Calculated properties

Formula & Symmetry & Case & Method & Remark & Result \\
\hline
BN: monolayer hexagonal BN with 2 C and 1 Si added, and 1 B and 1 N removed, structure ea4d3d & - & - & our DFT code (PBEsol) & - & ΔE vs. initial structure -0.94 eV \\
tetragonal BaPd$_{2}$Sb$_{2}$ & I4/mmm, #139 & (105)-oriented surface & r2SCAN+rVV10 & - & surface energy γ 0.8 J/m2 \\
rhombohedral PtSe & R$\bar{3}$m, #166 & - & the learned potential PET-MAD, at its own relaxed structure and not DFT's & - & equilibrium volume predicted by a machine-learned interatomic potential 20.11 A^3/atom; MLIP formation energy (MLIP-relaxed structures) -0.337 eV per atom; MLIP energy above competing phases (MLIP-relaxed structures) 60 meV atom⁻¹ \\
orthorhombic PtTa & Cmcm, #63 & - & PBE & - & ΔE$_{f}$ -0.6 eV per atom \\
Th2AuSi3 & Imm2 & - & r2SCAN+rVV10 & - & V/N 21 A^3/atom \\
La2Os2I & P-6m2 & - & r²SCAN & - & V/N 29 A^3/atom \\
cubic Ca$_{2}$H$_{6}$Os & Fm$\bar{3}$m, #225 & start: r²SCAN & G0W0 from r2SCAN & - & minimum direct band gap E$_{g}$ (G0W0 on r2SCAN) 4.50 eV; energy difference between the lowest direct and fundamental quasiparticle gaps (G₀W₀, r²SCAN starting point) 0.02 eV \\
As-doped ZnTe (10^17.9 cm⁻³) grown at 1000 °C with an anion share of 0 & - & - & VASP (PBEsol) & in holes, at the solubility limit & base-10 logarithm of the doping limit per cm³ 20.51 \\
cubic O$_{6}$Pb$_{2}$TeZn & Fm$\bar{3}$m, #225 & - & r2SCAN+rVV10 & - & ΔE$_{f}$ -1.4 eV per atom \\
cubic Cl$_{6}$Cs$_{2}$LiSb & Fm$\bar{3}$m, #225 & hydrogen at an interstitial site & r2SCAN+rVV10, against HSE06's band edges & - & depth of the defect's deepest level from the nearer band edge 1.82 eV; donor energy level below the bottom of the conduction band 1.82 eV; acceptor transition level relative to the valence band maximum 1.92 eV \\
InAlF6 & R-3 & (01-12) surface, against: InP & band alignment (HSE06, as a correction to r2SCAN+rVV10) & - & HSE06 CBO vs. InP at the lowest-energy facet -0.50 eV; hole barrier height Φ$_{h}$ from InP (HSE06, most stable facet) 6.83 eV; lowest carrier injection barrier from InP calculated with the HSE06 hybrid functional -0.50 eV \\
cubic CRu$_{3}$Th & Pm$\bar{3}$m, #221 & - & r²SCAN & - & ρ 12.18 g/cm^3; energy relative to the most stable decomposition products -40 meV atom⁻¹; cohesive energy (E$_{coh}$) 6.78 eV per atom; Fermi-level density of states 0.38 per eV per atom \\